We ran DD-RSH-CAM on a Ca atom occupying a W lattice site in 2H-WSe₂ and found that its 0–0 transition energy for hole capture starting from charge state -2 is 1.08 eV, its Franck-Condon shift d_FC for capture of a hole by a center of charge -2 is 0.03 eV, its E_em (radiative h⁺ capture, initial charge -2) is 1.05 eV and its emission FWHM at room temperature for hole capture in charge state -2 is 0.09 eV.

When interstitial Ti in HfO2 (P42/nmc) is calculated with DD-RSH-CAM (remark: a lower state may be missing; this method missed its lab check on levels), the 0–0 transition energy for hole capture starting from charge state +3 is 3.93 eV, the Franck-Condon shift d_FC for capture of a hole by a center of charge +3 is 1.43 eV, the mean phonon energy of the q → q + 1 hole-capture transition with q = +3 is 66 meV, the classical activation barrier to radiationless hole capture at a centre of charge +3 is 1.10 eV, the E_em (radiative h⁺ capture, initial charge +3) is 2.51 eV and the emission FWHM at room temperature for hole capture in charge state +3 is 0.78 eV.

When a Si atom occupying a Se lattice site in 2H-MoSe₂ is calculated with DD-RSH-CAM, the zero-phonon energy for electron capture at a centre of charge 0 is 0.73 eV.

We ran DD-RSH-CAM on a Mo atom occupying a Ge lattice site in α-quartz GeO₂ and found that its zero-phonon energy for electron capture at a centre of charge +2 is 4.74 eV, its reorganization energy for electron capture by the q = +2 defect is 1.27 eV, its average phonon energy for electron capture in charge state +2 is 114 meV, its lower limit of the Huang-Rhys parameter for electron capture at q = +2 is 11.1, its classical barrier for nonradiative electron capture in the +2 charge state is 2.38 eV and its peak photon energy emitted if electron capture by the +2 charge state is radiative is 3.47 eV.

We ran r²SCAN with HSE06 band edges + a polaron self-interaction correction on a Hf atom occupying a Ta lattice site in LiNbO3-type LiTaO₃ (remark: this method missed its lab check on levels) and found that its zero-phonon energy for electron capture at a centre of charge 0 is 4.35 eV, its reorganization energy for electron capture by the q = 0 defect is 1.38 eV, its average phonon energy for electron capture in charge state 0 is 54 meV, its lower limit of the Huang-Rhys parameter for electron capture at q = 0 is 25.4, its classical barrier for nonradiative electron capture in the 0 charge state is 1.61 eV and its FWHM at room temperature of the luminescence from electron capture by a centre of charge 0 is 0.73 eV.

When a Ge atom occupying a Zr lattice site in ordered Hf₀.₅Zr₀.₅O₂ (Cmmm, No. 65) is calculated with HSE06 (remark: a charge may not be stable), the zero-phonon energy for electron capture at a centre of charge +1 is 4.82 eV, the reorganization energy for electron capture by the q = +1 defect is 1.51 eV, the average phonon energy for electron capture in charge state +1 is 50 meV, the lower limit of the Huang-Rhys parameter for electron capture at q = +1 is 30.1, the classical barrier for nonradiative electron capture in the +1 charge state is 1.81 eV and the peak photon energy emitted if electron capture by the +1 charge state is radiative is 3.31 eV.

When a Cu atom occupying a Cd lattice site in sphalerite-type CdTe is calculated with DD-RSH-CAM (remark: this method missed its lab check on levels), the zero-phonon energy for electron capture at a centre of charge 0 is 1.21 eV, the reorganization energy for electron capture by the q = 0 defect is 0.21 eV, the average phonon energy for electron capture in charge state 0 is 14 meV, the lower limit of the Huang-Rhys parameter for electron capture at q = 0 is 15.3, the classical barrier for nonradiative electron capture in the 0 charge state is 1.18 eV and the peak photon energy emitted if electron capture by the 0 charge state is radiative is 1.00 eV.

We ran DD-RSH-CAM on an Y atom occupying a Ba lattice site in tetragonal perovskite BaTiO₃ (remark: the perfect host is probably unstable at 0 K; this method missed its lab check on levels) and found that its 0–0 transition energy for hole capture starting from charge state 0 is 3.65 eV, its Franck-Condon shift d_FC for capture of a hole by a center of charge 0 is 1.11 eV, its mean phonon energy of the q → q + 1 hole-capture transition with q = 0 is 84 meV, its lower bound on the Huang–Rhys factor S for hole capture in charge state 0 is 13.2, its classical activation barrier to radiationless hole capture at a centre of charge 0 is 1.46 eV and its E_em (radiative h⁺ capture, initial charge 0) is 2.54 eV.